Formula	Symmetry	Functional	Bulk modulus K [GPa]
In₆As₃SbP₂	P31m	DFT (PBEsol)	56
Ru₁₁Pt	Pmm2	DFT (PBE)	307
ZrMoTe₈	P422	DFT (PBE)	33
PbGeO₄	Pmn2₁	MACE-MPA-0 (machine-learned potential)	146
Li2NbBiO6	R-3	DFT (PBE)	119
Al₄GeO₈	C2/m	rigid-ion Morse (force field)	201
Pd₄SiGe₃	Pm	PET-OMAD-S (machine-learned potential)	141
SnSiO₄	C2	SevenNet-0 (machine-learned potential)	27